Calculations on a 5-layer stack of MoS2 in AbA CaC AbA CaC AcA stacking (sites labeled bottom to top, uppercase for anions and lowercase for cations) with HSE06-D3(BJ) on r2SCAN+rVV10 geometries (remark: not checked against measurements) yield a potential step ΔV (upper minus lower vacuum) of 50.7 mV and a 2D electric polarization along the upward surface normal of 0.449 pC/m.

With PBE0-D3(BJ) on r2SCAN+rVV10 geometries, we obtain for one H2O molecule in amorphous Si$_{40}$O$_{70}$ (SiOₓ, x = 1.75) (at one cell's limiting aperture, a ring window of 11 Si and 9 O atoms, centered 2.03 Å from the closest atom of the undeformed glass, nearest contact H–O 1.68 Å) (remark: not checked against measurements; the glass is a bond-switching model) an E$_{TS}$ − E$_{gas}$ for permeation (TS: highest point of the easiest path through the glass, gas: free-gas reference state) of 0.38 eV and a diffusion barrier (highest point on the lowest-barrier path through the glass, relative to the lowest-energy site) of 0.80 eV.